RPBE//rev-vdW-DF2 gives Hf(MeCp)2 adsorbed on Hf/N-terminated HfN(100) (remark: the same calculation in rev-vdW-DF2 missed its lab check) an E_f [reference phases: Hf(s), CH4(g), H2(g)] of 13.56 eV.

r²SCAN+rVV10//rev-vdW-DF2 predicts that CH3C(CH)OH on Ir(100) (remark: the same calculation in rev-vdW-DF2 missed its lab check) has a formation energy relative to CH4(g), H2O(g) and H2(g) of 1.94 eV.

rev-vdW-DF2 predicts that a SiH3SiH2 adsorbate on Si-terminated CoSi2(111) bearing 5.4 Co atoms nm⁻² (supercell area of 1.12 nm²) (remark: this method missed its lab check on clean surfaces) has a formation energy referenced to gas-phase SiH4 and H2 of -2.97 eV.

DFT-r2SCAN gives the chlorine-on-oxygen substitutional defect in InGaZnO4 (amorphous, low density, 4.75 g/cm³) (O site originally coordinated by three Zn (1.95, 2.00, 2.05 Å) and one In (2.06 Å), E_F at the CBM, referenced to ½Cl2 and ½O2) (remark: a learned potential made the glass; not checked against measurements; one site in one model; includes a lasting rearrangement of the glass) a formation energy in charge state +1 of 0.92 eV.

r²SCAN+rVV10//rev-vdW-DF2 predicts that Al(C2H5)2Cp adsorbed on Al-terminated D023-ZrAl3(110) (remark: the same calculation in rev-vdW-DF2 missed its lab check; some starts fell apart, so it may be short-lived) has a formation energy (against Al(C2H5)2Cp(g)) of -1.55 eV and an E_f [reference phases: Al(s), CH4(g), H2(g)] of 8.11 eV.

optB88-vdW//rev-vdW-DF2 predicts that atomic N on CO-precovered Mo(110) (10.7 CO/nm²) (supercell area of 1.12 nm²) (remark: the same calculation in rev-vdW-DF2 missed its lab check on clean surfaces) has a formation energy referenced to gas-phase NH3 and H2 of -0.03 eV and an adsorption energy relative to that on the clean surface (positive = destabilized) of 0.98 eV.

DFT-r2SCAN predicts that substitutional Ga on the Si site near the a-SiO2/a-InGaZnO4 interface, model 2 (0.6 Å into the amorphous SiO2 from interface 1, at a site bonded to 4 O, Fermi level at the VBM of amorphous InGaZnO4, against α-Ga and Si) (remark: one site in one model; not checked against measurements) has a defect formation energy in charge state 0 of 4.89 eV and a defect formation energy in charge state -1 of 5.05 eV.

DFT-r2SCAN predicts that N on O's site near the interface of amorphous Al2O3 on amorphous InGaZn4O7 (2.2 Å into the amorphous InGaZn4O7 from interface 1, at a site bonded to 4 Zn, Fermi level at the VBM of amorphous InGaZn4O7, against N2 molecules and O2 molecules) (remark: one site in one model; not checked against measurements) has a defect formation energy in charge state +1 of 4.46 eV, a defect formation energy in charge state 0 of 4.53 eV and a defect formation energy in charge state -1 of 5.55 eV.

rev-vdW-DF2 gives SiH3 on the Si-terminated (112) surface of tetragonal WSi2 bearing 4.8 CH3 species per nm² (supercell area of 1.24 nm²) (remark: this method missed its lab check on clean surfaces) a formation energy referenced to gas-phase SiH4 and H2 of -0.10 eV.

HISS gives B on Si's site near the interface of pseudomorphic Si0.75Ge0.25 on Si(001) (2.1 Å into the Si0.75Ge0.25 from interface 1, at a site bonded to 4 Si, Fermi level at the VBM of Si0.75Ge0.25, against α-rhombohedral B and Si) (remark: one site in one model; not checked against measurements) a defect formation energy in charge state -1 of 1.37 eV.

r²SCAN+rVV10//rev-vdW-DF2 predicts that atomic H coadsorbed with 5.6 preadsorbed C atoms per nm² on Rh(211) (supercell area of 1.07 nm²) (remark: the same calculation in rev-vdW-DF2 missed its lab check on clean surfaces; the layer rearranges into a lower form than its reference; the slab's lower magnetic state isn't used) has an energy of formation from H2(g) of -0.65 eV and an adsorption energy relative to that on the clean surface (positive = destabilized) of 0.03 eV.

r²SCAN+rVV10//rev-vdW-DF2 gives atomic H adsorbed on Si-terminated NbSi2(10-12) precovered with 11.7 Si per nm² (1.53 nm² cell) (remark: the same calculation in rev-vdW-DF2 missed its lab check on clean surfaces; the layer has a lower arrangement that the search missed) an energy of formation from H2(g) of -0.73 eV and an adsorption energy relative to that on the clean surface (positive = destabilized) of -0.18 eV.